Simulation summary

Within LAK, monoclinic In₂Hf₂O₇ [C2/m, No. 12] (remark: doubtful: it includes the strain energy of another functional's geometry) is found to have an energy of formation of -2.93 eV per atom.